Simulation summary

With DFT-r2SCAN, we obtain for Np₂Se (No. 164) a modulus of the Np atomic spin moment with SO coupling of 0.93 μB.
With r²SCAN+rVV10, we obtain for NpCrRb₂Se₄ (No. 10) a modulus of the Cr atomic spin moment with SO coupling of 3.24 μB, a modulus of the Np atomic spin moment with SO coupling of 3.42 μB and a total spin mag. moment incl. SO coupling of 6.87 μB per formula unit.
Calculations on BaCu(TeO3)2 (C2/c) with r²SCAN+U yield a modulus of the Cu atomic spin moment with SO coupling of 0.67 μB.
Calculations on Na2LiNpCl8 (P2/m) with r²SCAN+U yield a modulus of the Np atomic spin moment with SO coupling of 2.06 μB and a total spin mag. moment incl. SO coupling of 1.89 μB per formula unit.
With r²SCAN+rVV10, we obtain for Pu₃NaCs₄Br₁₂ (No. 229) a modulus of the Pu atomic spin moment with SO coupling of 5.11 μB and a total spin mag. moment incl. SO coupling of 16.59 μB per formula unit.
Calculations on HfCe₂K₃Se₆ (No. 12) with r²SCAN+rVV10 yield a modulus of the Ce atomic spin moment with SO coupling of 1.09 μB and a modulus of the Hf atomic spin moment with SO coupling of 0.17 μB.
With DFT-r2SCAN, we obtain for LiNpSe2 (R-3m) a modulus of the Np atomic spin moment with SO coupling of 3.60 μB and a total spin mag. moment incl. SO coupling of 3.88 μB per formula unit.
With r²SCAN+U, we obtain for CePu2O4 (Fd-3m) a modulus of the Ce atomic spin moment with SO coupling of 1.09 μB, a modulus of the Pu atomic spin moment with SO coupling of 4.33 μB and a total spin mag. moment incl. SO coupling of 11.68 μB per formula unit.
Calculations on Zr₂UK₂Te₆ (No. 12) with r²SCAN+rVV10 yield a modulus of the U atomic spin moment with SO coupling of 2.43 μB and a modulus of the Zr atomic spin moment with SO coupling of 0.37 μB.
With r²SCAN+U, we obtain for NaPuO₅P (No. 15) a modulus of the Pu atomic spin moment with SO coupling of 3.30 μB and a total spin mag. moment incl. SO coupling of 3.84 μB per formula unit.
With r²SCAN+rVV10, we obtain for PuPa₃K₃Se₈ (No. 166) a modulus of the Pa atomic spin moment with SO coupling of 1.11 μB and a modulus of the Pu atomic spin moment with SO coupling of 4.80 μB.
With DFT-r2SCAN, we obtain for PtPd₃Fe₂ (No. 63) a modulus of the Fe atomic spin moment with SO coupling of 3.43 μB, a modulus of the Pd atomic spin moment with SO coupling of 0.32 μB, a modulus of the Pt atomic spin moment with SO coupling of 0.40 μB and a total spin mag. moment incl. SO coupling of 7.95 μB per formula unit.